formula, symmetry, system, method, remark, result
"substrate-free HfO2 film with a thickness of 6 cation layers, cut parallel to the (111) plane of the polar Pca21 crystal", -, "polar axis c, with 1 × (OH⁻ added on the positive face and H⁺ added on the negative face), doped with 1 Al for Hf and 1 interstitial H per 45 Å² cell, dopants in the outermost cation layer at the polarization's positive face", r2SCAN+rVV10, not checked against measurements; sensitive to the arrangement of H, ΔE_vac(doped) − ΔE_vac(undoped) with ΔE_vac taken as positive minus negative polar face 0.15 eV
rocksalt magnesium monoxide, -, "complex of O-site N and Mg-site Al, minimum-energy configuration at every charge state", DFT-HSE06, the pair may not be bound; the supercell may bias an open shell's anisotropy; not checked against measurements, "min eig(P_ij), elastic dipole tensor, q = +2, E_F − E_VBM = 0 (positive for expansion) 1.8 eV; intermediate principal double-force moment of the defect (elastic dipole, positive = expansive), charge +2, Fermi level at the top of the valence band 3.4 eV; elastic dipole tensor, max. principal value (q = +2, E_F at VBM, > 0 for expansion) 3.4 eV"
3C-carborundum, -, "complex of C-site B and Si-site Al, 3C polytype, charge -1, spin 1/2, about C3v symmetry, nucleus: B with 3 Si at 1.91 Å and 1 Al at 2.13 Å, part of the defect and with the most spin", r2SCAN on HSE06 geometries, in a test radical the isotropic part was over 25% off the all-electron value, ¹¹B Fermi contact term A_iso 43.1 MHz; axial part b of the boron-11 hyperfine tensor (where A∥ = a + 2b) 31.9 MHz
"Ca-doped layered hexagonal ZnO (8.33% of cation sites, layers held flat)", -, "ε_xx = ε_yy = +2% referred to the wurtzite phase's (0001) plane, one SQS realization, Zn44Ca4O48", r2SCAN+rVV10, -, effective coordination number of zinc 3.5; mean bond distance of Zn to its bonded neighbours 1.938 angstrom; effective coordination number of calcium 4.6; mean bond distance of Ca to its bonded neighbours 2.189 angstrom; effective coordination number of oxygen 3.5; mean bond distance of O to its bonded neighbours 1.949 angstrom
diamond cubic elemental silicon, Fd-3m, "complex of substitutional Te and substitutional Au, minimum-energy configuration at every charge state", DFT-r2SCAN, -, (0/-1) acceptor level above the valence band 0.72 eV; pressure coefficient of ε(0/-1) − E_V -2 meV/GPa; pressure coefficient of the depth of the (0/-1) charge transition level below the conduction band edge -15 meV/GPa
monoclinic gallia, -, "Ga-site Na, 4i Wyckoff site, 6 O neighbours, mean distance 1.99 Å", DFT-HSE06, this charge state isn't settled, "closest sodium–oxygen distance, charge state +3 2.17 angstrom; Δr(Na) from the lattice site, q = +3 0.95 angstrom"
"hydroxylated (101) surface of α-cristobalite SiO2, 4.9 OH nm⁻², all single silanols", -, "reaction O-WCl4* + H2 → O-WHCl3* + HCl (co-reactant's ligand exchange; following O-H* + WCl5 → O-WCl4* + HCl; the grafted W is bonded to one O and one OH of the surface), surface cell area 1.63 nm²", r2SCAN+rVV10, -, "R(H-Cl) in the transition-state geometry, new bond 1.45 angstrom; R(W-H) in the transition-state geometry, new bond 1.79 angstrom; d(H–H) at the TS (bond cleaved) 1.10 angstrom; transition-state interatomic distance of the W–Cl bond broken in the reaction 2.71 angstrom; lower bound on the imaginary mode frequency at the first-order saddle point 152 cm^-1"
one additional O atom incorporated in an amorphous Ti38B25N37 matrix, -, "in one cell, at the highest saddle of the easiest endless path, with nearby atoms B 1.49, B 1.69, B 1.73, Ti 2.04, Ti 2.61 Å away, without zero-point energy", PBEsol on rescaled r2SCAN geometries, "not checked against measurements; a site's energy may be too low, if the glass itself settled; a most stable site has a host atom moved to another place, and a lower one may have been missed; for H in metallic glasses such barriers are mostly above the measured ones; a learned potential made the glass", activation barrier for diffusion 3.31 eV
"(0001) face of wurtzite-structure ZnO after hydroxylation, carrying 5.6 OH bridges per nm²", -, "C atom (in C2H5; bonded to 3 H and C) of reacted ZnEt2 (split into C2H5Zn (on O) and C2H5 (on Zn)), 0.92 nm⁻² coverage", r2SCAN ΔSCF on r2SCAN+rVV10 geometries, "its lab check passed, but had no case like this; the slab has an unscreened polarization field; the slab's own field lowers the top's lines by roughly 0.2 eV against the substrate's; other products may be lower", "C 1s binding energy (referenced to the vacuum level of the adsorbate-free surface, calibrated to one measured line) 287.69 eV"
zirconium(IV) silicate, I41/amd, "Ru diffusing interstitially, path: the lowest for long-range travel, charge +1", DFT-PBEsol, a change of spin could lower the barrier; not checked against measurements, migration energy barrier 1.29 eV
Ir(CH2CHCH2)3* → Ir(CH2CHCH2)2* + CH2CHCH2* on Ir(111) precovered with 7.4 O atoms/nm², -, 1.61 nm² surface supercell, rev-vdW-DF2, -, "Ir-C bond length in the transition state (breaking bond) 2.51 angstrom; imaginary frequency of the transition state (magnitude, rigid slab) 47 cm^-1; net charge on the adsorbate at the saddle point (Bader partitioning) 0.67 e; E_ZPE(TS) − E_ZPE(IS) -0.04 eV"
beryllium monoxide, P63mc, "wurtzite-type, stretched along [2-1-10] with transverse and shear stresses relaxed to zero", RPBE, the same calculation in r2SCAN missed its lab check; in r2SCAN an instability sets in before the peak, tensile σ_ideal (first true-stress peak) 40.0 GPa
CuAu-I ordered InGaAs2, P-4m2, "Be on Ga's site next to S on As's site, In and Ga in alternate (001) planes (the real alloy is mostly random), charge 0, Cs symmetry, local vibrational mode: the 3rd highest of 3", DFT-r2SCAN, -, "vibrational frequency in the harmonic approximation 324 cm^-1; ω_harm (64-site cell, 1 k-point) 318 cm^-1"
gas-phase dissociation MgCp(SiH3)⁻ → MgCp + SiH3⁻, -, -, ωB97M-V//ωB97X-D3(BJ), not checked against measurements, D(0 K) 1.39 eV
clean (001)-oriented monoclinic HfO2 surface, -, "C atom (in C4H10AlO; bonded to 3 H and C; one of 2 alike) of reacted AlMe2(OiPr) (split into C4H10AlO (on Hf and O) and CH3 (on Hf)), 0.95 nm⁻² coverage", r2SCAN ΔSCF on r2SCAN+rVV10 geometries, "its lab check passed, but had no case like this; the surface is metastable, as it has a lower form; other products may be lower", "C 1s binding energy (referenced to the vacuum level of the adsorbate-free surface, calibrated to one measured line) 290.28 eV"
Al8SbAs7, F-43m, "Sn on As's site, an ordered alloy, on the 24g site with 4 Al neighbours at a mean 2.47 Å", DFT-HSE06, not checked against measurements, (+1/0) donor level above the valence band 0.28 eV; (+1/0) donor level below the conduction band 1.38 eV; (0/-1) acceptor level above the valence band 0.76 eV; (0/-1) acceptor level below the conduction band 0.91 eV
"initially bare anatase TiO2(001), after adsorbing 1.6 HF per nm²", -, 1.28 nm² cell, r2SCAN+rVV10, "a rebuilt layer, which a real surface needn't reach; the starting surface has a lower form", "average Bader charge on added H atoms coordinated to 1 O 0.66 e; d_H-O (avg.), added H bound to 1 O 0.977 angstrom"
gaseous PCl2(OtBu), -, name: (tert-butoxy)dichlorophosphine, G0W0@ωB97X-D3(BJ)//ωB97X-D3(BJ), -, "binding energy of occupied level 13, counted from the highest, with levels of like energy grouped 14.8 eV; binding energy of occupied level 14, counted from the highest, with levels of like energy grouped 15.0 eV; binding energy of occupied level 15, counted from the highest, with levels of like energy grouped 16.1 eV; binding energy of occupied level 16, counted from the highest, with levels of like energy grouped 16.7 eV; binding energy of occupied level 17, counted from the highest, with levels of like energy grouped 18.0 eV"
molybdenum, Im-3m, "brittle cleavage along a (100) sheet of Ge solutes occupying Mo lattice sites, Ge areal density 2.52 nm⁻², i.e. 1 per 4 in-plane primitive cells, uncharged cell, interlayer spacing 1.58 Å at the cut", r2SCAN+rVV10 on r2SCAN geometries, not checked against measurements; r2SCAN probably overstates the clean faces' magnetism, energy per unit cross-sectional area to cleave into two relaxed surfaces 6.67 J m-2
hydrogen interstitial (H_i) in a-In-Sn-Zn-O with In:Sn:Zn = 1:1:1, -, -, DFT-r2SCAN, "a learned potential made the glass; not checked against measurements; the RPA puts such levels lower in energy; some of its traps are shallow in r2SCAN, and may ionise in a larger cell", "std. dev. of the charge-state transition level ε(+1/-1) over sites 0.25 eV; spread (1σ) of the +1/-1 defect transition level over sites, once any downhill hop has occurred in each charge state 0.25 eV"
beta-trisilicon tetranitride, -, "complex of a N vacancy defect and Si-site Hf, nitrogen site having 3 silicon neighbours, mean distance 1.73 Å, excess of spin-up over spin-down worth 0 μB at charge -1 and 1 μB at charge -2, charge -2 relaxed to a metastable form", DFT-r2SCAN, such energies were too low in their lab check, "vertical defect-to-conduction-band transition energy, initial charge -2 1.30 eV; vertical emission energy for radiative hole capture at charge state -2 3.69 eV; vertical photoionization energy for hole emission from charge state -1 4.98 eV"
diamond-cubic germanium, Fd-3m, "complex of interstitial O and substitutional S, at the measured lattice, charge +1, spin 1/2, about C1 symmetry, nucleus: Ge with 4 Ge at 2.44 to 2.45 Å, 3.92 Å from the atom with the most spin", DFT-HSE06, the isotropic part lacks core polarization, isotropic hyperfine coupling A_iso of the ⁷³Ge nucleus -24.4 MHz; b(⁷³Ge) (hyperfine tensor with A∥ = a + 2b) -1.53 MHz
rupture of the Si–N bond of Si(NHSiH3)2(NH2)-NHSiH3 (a molecular model of silicon nitride) by the HF2⁻ anion together with the NH4⁺ cation in water, -, associative route in 1 M pre-associated etchant with 3 extra explicit solvent waters, LC-ωPBE-D3(BJ)/SMD//B3LYP-D4, "this method missed its lab check; the change with temperature is unreliable; probably overstates the barrier, as another protonated group would leave first; ωB97M-V's Si-N barriers are far below those from measured etch rates", "log10 k (Eyring, per bond, k in s⁻¹, 80 °C, 1 M preassociated etchant) 6.2"
Ga atom dissolved interstitially in amorphous Zn2SiO4, -, "total cell charge +1, mean over cells of the lowest-energy site", DFT-r2SCAN, a learned potential made the glass, Bader charge on the Ga atom 1.18 e; total magnetic moment 0.0 Bohr magnetons
gaseous WCl4(OiPr)2, -, name: tetrachlorodiisopropoxotungsten, G0W0@ωB97X-D3(BJ)//ωB97X-D3(BJ), not checked against measurements, "binding energy of occupied level 25, counted from the highest, with levels of like energy grouped 16.9 eV; binding energy of occupied level 26, counted from the highest, with levels of like energy grouped 17.8 eV; binding energy of occupied level 27, counted from the highest, with levels of like energy grouped 19.7 eV; binding energy of occupied level 28, counted from the highest, with levels of like energy grouped 20.4 eV; binding energy of occupied level 29, counted from the highest, with levels of like energy grouped 22.9 eV; binding energy of occupied level 30, counted from the highest, with levels of like energy grouped 24.1 eV"
TaN, P-62m, "Br migration by the interstitial mechanism, at rest Br takes a site of N and pushes that atom out, at the highest saddle for diffusion along [001], Br next to 5 Ta and 6 N, host N displaced off the lattice sites", DFT-r2SCAN, -, shortest Br-Ta interatomic distance 2.32 angstrom; shortest Br-N interatomic distance 2.72 angstrom; off-center displacement of Br from the vacancy at the nearest ideal N site 0.19 angstrom
interstitial hydrogen close to the interface of Al2O3 with the (0001) face of 4H-SiC, -, "4.6 Å into the amorphous Al2O3 from interface 2, the C face, (000-1), of 4H-SiC against Al2O3, bonded to 1 O at charge +1, bonded to 1 O at charge -1, Fermi level at the VBM of 4H-SiC, against H2 molecules", DFT-r2SCAN, one site in one model; not converged with the cell's size; not checked against measurements, formation energy of the +1 charge state 0.01 eV
bare TiN(100) surface, -, "Br atom (in Br3Si; bonded to Si, and to Ti of the surface; one of 2 alike) of reacted SiBr4 (split into Br3Si (on Ti) and Br (on Ti)), 0.86 nm⁻² coverage", r2SCAN ΔSCF on r2SCAN+rVV10 geometries, not checked against measurements; other products may be lower, "Br 3d5/2 BE shift (after adding the work function of the surface without adsorbates, reference: Br attached to Si in SiBr4 vapor) -3.92 eV; Br 3d5/2 BE shift, initial-state part (adsorbate-free surface WF added, reference: Br bonded to Si in gas-phase SiBr4) -1.75 eV; Br 3d5/2 BE shift due to final-state effects, referenced to Br bound to Si in SiBr4 vapor (WF of the adsorbate-free surface added to the BE) -2.17 eV"
gas-phase proton-transfer reaction WOF2I2 + HI → WOFI3 + HF, -, -, ωB97M-V//ωB97X-D3(BJ), this method missed its lab check on activation energies, singlet TS enthalpy relative to isolated reactants (T = 298 K) 73.1 kJ/mol
pristine (1-102) facet of α-phase Al2O3, -, "surface Al atom (bonded to 5 O, and to N of the adsorbate; 0.2 Å below the adsorbate-free surface's top heavy atom) beside intact adsorbed aniline, 0.82 nm⁻² coverage", PBEsol ΔSCF on r2SCAN+rVV10 geometries, "its calibration, in a metal, may not carry over", "Al 2p3/2 binding energy (referenced to the vacuum level of the adsorbate-free surface, calibrated to one measured line) 78.93 eV"
"second transition state in the aqueous cleavage of the Sn-O bond of Sn(OH)3-OGa(OH)2(H2O) (a cluster model of an oxide of In, Ga, Zn or Sn, such as IGZO or ITO) by H3PO4", -, "3 further explicit waters, etchant at 1 mol/L, a path on which the metal first binds the new group; at this point: Sn-O breaks and 2 H transfers", B3LYP-D4/C-PCM, -, tin–oxygen separation along the bond to the leaving group 2.480 angstrom; magnitude of the imaginary wavenumber 613 cm^-1
missing O atom near the interface of amorphous La2O3 with amorphous SiO2, -, "site with 2 La and 1 Si neighbors in amorphous SiO2, 0.3 Å away from interface 1, electron chemical potential at the a-La2O3 VBM, with respect to O2 molecules", HISS, one site in one model; not checked against measurements, formation energy of the +1 charge state 3.45 eV; formation energy of the 0 charge state 6.15 eV